At the LAK on r2SCAN geometries level, an In atom (neighbours O at 2.06, 2.14, 2.16, 2.20 and 2.20 Å; H at 2.17 Å; nearest metal Ga at 2.97 Å; 2.17 Å from the defect) at an O vacancy holding one H (charge 0; as H on metal; the missing O was bonded to 3 In and 1 Zn; nearest metals Zn at 1.8 Å, In at 1.9 Å, In at 2.3 Å, In at 2.3 Å and Ga at 3.5 Å) in amorphous-phase InGaZnO4 (remark: a learned potential made the glass; it may ionize in a larger cell; this form is never the stable one in HSE06) shows a l = 0 component of the spin population in the atom's PAW augmentation sphere of 0.007 electrons, a n_p↑ − n_p↓ within the atomic PAW sphere of 0.004 electrons and a spin-up minus spin-down d occupation in the atom's PAW sphere of 0.003 electrons. According to r2SCAN, an H atom (neighbours Ga at 1.54 Å (which has 3 O), Ga at 1.94 Å (5 O); nearest O at 2.34 and 2.57 Å) at an O vacancy holding one H (charge 0; as H on metal; the missing O was bonded to 1 In and 2 Ga; nearest metals Ga at 1.7 Å, Ga at 1.9 Å, Ga at 3.0 Å, Ga at 3.2 Å and In at 3.3 Å) in amorphous InGaO_x (In/Ga = 1/2) (remark: a learned potential made the glass; it may ionize in a larger cell; this form is never the stable one in HSE06) has a l = 0 component of the spin population in the atom's PAW augmentation sphere of 0.001 electrons. At the LAK on r2SCAN geometries level, a Zn atom (neighbours O at 1.86, 1.89 and 1.97 Å; nearest metal In at 3.06 Å; 2.17 Å from the defect) at an O vacancy with one H 3.4 Å away (charge 0; as H on metal; the missing O was bonded to 2 In and 2 Ga; the metals nearest to the vacant site are Ga at 1.9 Å, In at 2.0 Å, Zn at 2.2 Å, Ga at 2.9 Å and Zn at 3.7 Å) in amorphous In-Ga-Zn oxide (In:Ga:Zn = 3:2:1) (remark: a learned potential made the glass; this form is never the stable one in HSE06) shows a l = 0 component of the spin population in the atom's PAW augmentation sphere of 0.005 electrons, a n_p↑ − n_p↓ within the atomic PAW sphere of 0.009 electrons and a spin-up minus spin-down d occupation in the atom's PAW sphere of 0.007 electrons. According to r2SCAN, an H atom (neighbours Ga at 1.56 Å (which has 3 O); nearest O at 2.73 and 2.87 Å) at an O vacancy holding one H (charge 0; as H on metal; the missing O was bonded to 1 In and 2 Ga; nearest metals Ga at 1.8 Å, Ga at 2.3 Å, Ga at 3.1 Å, In at 3.4 Å and Ga at 3.5 Å) in amorphous oxide with a metal composition of In:Ga:Zn = 1:2:1 (remark: a learned potential made the glass; this form is never the stable one in HSE06) has a l = 0 component of the spin population in the atom's PAW augmentation sphere of 0.003 electrons.